DFT results

MgIr2Si in P4/mmm was studied in r²SCAN, where its DOS at EF equals 0.34 per eV per atom.

La4Ni2Ag5 in P2/m was studied in r²SCAN, where its DOS at EF equals 0.73 per eV per atom.

Within r²SCAN, LaMnSi2 in Pnma is found to have a DOS at EF of 0.43 per eV per atom.

Within r²SCAN, Hf4C2AsTe in P-6m2 is found to have a DOS at EF of 0.29 per eV per atom.